Simulation summary

| Compound | Case | Method | Average volume per atom [Å³/atom] |
|---|---|---|---|
| Hf$_2$CSe MAX phase | ε$_{biax}$ = +1.6% in the (0001) plane | SCAN | 16 |